Calculated properties

diamond cubic Si (Fd-3m), Sn on Si's site next to interstitial Si, net spin 1 μB at charge +1 and 0 μB at charge 0, in a metastable form at charge +1 / DFT-r2SCAN (remark: one charge is never the lowest (negative U); it has rearranged away from the named sites; the pair isn't bound at some charges; one vibration describes it poorly; such values missed their lab check) / Huang–Rhys factor S for relaxation in charge state +1 from the geometry of charge state 0 19 / effective phonon energy ħΩ in charge state +1, along the +1/0 configuration coordinate 32 meV / Huang–Rhys factor S for relaxation in charge state 0 from the geometry of charge state +1 2.6 / effective phonon energy ħΩ in charge state 0, along the +1/0 configuration coordinate 20 meV
m-HfO2, carbon-for-oxygen substitution, on the O site with 3 Hf neighbours at a mean 2.08 Å, net spin 1 μB at charge +5 and 0 μB at charge +4 / HISS (remark: it has rearranged away from the named sites; one charge is never the lowest (negative U); one vibration describes it poorly; such values missed their lab check) / Huang–Rhys factor S for relaxation in charge state +5 from the geometry of charge state +4 70 / effective phonon energy ħΩ in charge state +5, along the +5/+4 configuration coordinate 39 meV / Huang–Rhys factor S for relaxation in charge state +4 from the geometry of charge state +5 71 / effective phonon energy ħΩ in charge state +4, along the +5/+4 configuration coordinate 43 meV
quartz (SiO2) (P3_221), carbon at an interstitial site, net spin 0 μB at charge +2 and 1 μB at charge +1 / DFT-HSE06 (remark: the same atoms are lower as another defect; one charge is never the lowest (negative U); one vibration describes it poorly; such values missed their lab check) / Huang–Rhys factor S for relaxation in charge state +2 from the geometry of charge state +1 64 / effective phonon energy ħΩ in charge state +2, along the +2/+1 configuration coordinate 58 meV / Huang–Rhys factor S for relaxation in charge state +1 from the geometry of charge state +2 45 / effective phonon energy ħΩ in charge state +1, along the +2/+1 configuration coordinate 50 meV
monoclinic ZrO2, sulfur-for-oxygen substitution, on the O site with 3 Zr neighbours at a mean 2.09 Å, net spin 0 μB at charge +4 and 1 μB at charge +3 / HISS (remark: it has rearranged away from the named sites; one charge is never the lowest (negative U); a lower electronic state was found; one vibration describes it poorly; such values missed their lab check) / Huang–Rhys factor S for relaxation in charge state +4 from the geometry of charge state +3 44 / effective phonon energy ħΩ in charge state +4, along the +4/+3 configuration coordinate 73 meV / Huang–Rhys factor S for relaxation in charge state +3 from the geometry of charge state +4 65 / effective phonon energy ħΩ in charge state +3, along the +4/+3 configuration coordinate 25 meV / full width at half maximum of the emission band at 0 K for electron capture at charge +4 0.45 eV
zinc-blende SiGe (F-43m), interstitial Si, an ordered alloy, net spin 0 μB at charge +2 and 1 μB at charge +1 / DFT-HSE06 (remark: it has rearranged away from the named sites; one charge is never the lowest (negative U); one vibration describes it poorly; such values missed their lab check) / Huang–Rhys factor S for relaxation in charge state +2 from the geometry of charge state +1 44 / effective phonon energy ħΩ in charge state +2, along the +2/+1 configuration coordinate 22 meV / Huang–Rhys factor S for relaxation in charge state +1 from the geometry of charge state +2 2.0 / effective phonon energy ħΩ in charge state +1, along the +2/+1 configuration coordinate 11 meV
diamond-cubic Ge, substitutional sulfur atom, net spin 1 μB at charge +1 and 0 μB at charge 0 / DFT-HSE06 (remark: it has rearranged away from the named sites; one vibration describes it poorly; from an extrapolated curve; such values missed their lab check) / Huang–Rhys factor S for relaxation in charge state +1 from the geometry of charge state 0 39
β-Si3N4, hydrogen at an interstitial site next to a carbon-for-silicon substitution, net spin 0 μB at charge -1 and 1 μB at charge -2 / HISS (remark: it has rearranged away from the named sites; one charge is never the lowest (negative U); one vibration describes it poorly; such values missed their lab check) / Huang–Rhys factor S for relaxation in charge state -1 from the geometry of charge state -2 22 / effective phonon energy ħΩ in charge state -1, along the -1/-2 configuration coordinate 94 meV / effective phonon energy ħΩ in charge state -2, along the -1/-2 configuration coordinate 49 meV / emission FWHM at 0 K for hole capture in charge state -2 0.53 eV
HfZrO4 (Pc), vacancy of Zr, net spin 0 μB at charge 0 and 1 μB at charge -1 / DFT-HSE06 (remark: the same atoms are lower as another defect; a lower electronic state was found; one vibration describes it poorly; such values missed their lab check) / Huang–Rhys factor S for relaxation in charge state 0 from the geometry of charge state -1 29 / effective phonon energy ħΩ in charge state 0, along the 0/-1 configuration coordinate 83 meV / effective phonon energy ħΩ in charge state -1, along the 0/-1 configuration coordinate 32 meV
wurtzite AlN (P63mc), Si on N's site, net spin 1 μB at charge +4 and 2 μB at charge +3 / DD-r2SCAN (remark: it has rearranged away from the named sites; one charge is never the lowest (negative U); an unsure charge correction; one vibration describes it poorly; such values missed their lab check) / Huang–Rhys factor S for relaxation in charge state +4 from the geometry of charge state +3 27 / effective phonon energy ħΩ in charge state +4, along the +4/+3 configuration coordinate 44 meV / Huang–Rhys factor S for relaxation in charge state +3 from the geometry of charge state +4 55 / effective phonon energy ħΩ in charge state +3, along the +4/+3 configuration coordinate 35 meV / full width at half maximum of the emission band at 0 K for electron capture at charge +4 0.47 eV
β-Ga2O3 (C2/m), oxygen monovacancy, on the O site with 3 Ga neighbours at a mean 1.91 Å, net spin 0 μB at charge +2 and 1 μB at charge +1, in a metastable form at charge +2 / DFT-r2SCAN (remark: one charge is never the lowest (negative U); one vibration describes it poorly; such values missed their lab check) / Huang–Rhys factor S for relaxation in charge state +2 from the geometry of charge state +1 87 / effective phonon energy ħΩ in charge state +2, along the +2/+1 configuration coordinate 17 meV / effective phonon energy ħΩ in charge state +1, along the +2/+1 configuration coordinate 22 meV
hexagonal La2O3 (P-3m1), lanthanum monovacancy, net spin 0 μB at charge -1 and 1 μB at charge -2, in a metastable form at charge -2 / DFT-r2SCAN (remark: one charge is never the lowest (negative U); one vibration describes it poorly; from an extrapolated curve; such values missed their lab check) / Huang–Rhys factor S for relaxation in charge state -1 from the geometry of charge state -2 32
ZnGaInO4 (P2/m), selenium-for-oxygen substitution, with its cations ordered, on the O site with 1 Ga + 3 In neighbours at a mean 2.15 Å, net spin 1 μB at charge +3 and 0 μB at charge +2, in a metastable form at charge +2 / HISS (remark: it has rearranged away from the named sites; one charge is never the lowest (negative U); an unsure charge correction; one vibration describes it poorly; such values missed their lab check) / Huang–Rhys factor S for relaxation in charge state +3 from the geometry of charge state +2 55 / effective phonon energy ħΩ in charge state +3, along the +3/+2 configuration coordinate 16 meV / Huang–Rhys factor S for relaxation in charge state +2 from the geometry of charge state +3 97 / effective phonon energy ħΩ in charge state +2, along the +3/+2 configuration coordinate 18 meV / full width at half maximum of the emission band at 0 K for electron capture at charge +3 0.44 eV